{"formula": "rhombohedral TmTa₂Fe₉", "sg": "R-3m", "xc": "r²SCAN", "hyperbolic bandwidth [eV]": 0.00, "metric chroma (C*)": 2, "CIELAB lightness": 81, "a*": -1, "CIELAB yellow-blue coordinate b*": 2, "minimum plasma energy over polarizations [eV]": 2.32}
{"formula": "tetragonal Mg₂ZrIn₄", "sg": "I4/mmm", "xc": "r²SCAN", "hyperbolic bandwidth [eV]": 0.00, "metric chroma (C*)": 1, "CIELAB lightness": 88, "a*": 0.00, "CIELAB yellow-blue coordinate b*": -1, "minimum plasma energy over polarizations [eV]": 4.08}
{"formula": "orthorhombic Sr₃Ga₄", "sg": "Immm", "xc": "r²SCAN", "hyperbolic bandwidth [eV]": 0.00, "metric chroma (C*)": 5, "CIELAB lightness": 73.6, "a*": 3, "CIELAB yellow-blue coordinate b*": 4, "minimum plasma energy over polarizations [eV]": 2.02}
{"formula": "cubic PrCu₂In", "sg": "Fm-3m", "xc": "r²SCAN", "hyperbolic bandwidth [eV]": 0.00, "metric chroma (C*)": 8, "CIELAB lightness": 78, "a*": -3, "CIELAB yellow-blue coordinate b*": 7, "minimum plasma energy over polarizations [eV]": 4.30}